First-principles data

With optB88-vdW//rev-vdW-DF2, we obtain for AlBr3 (P2_1/c) (remark: not checked against measurements) a formation energy from the elements (from solid Al and Br₂ gas) of -1.42 eV per atom.

With RPBE-D3//r²SCAN+rVV10, we obtain for Mo(CO)6 adsorbate on a clean bixbyite Y2O3(111) slab (coverage 0.52 per nm², intact) (remark: not checked against measurements) an adsorption energy (negative if bound) of -1.32 eV.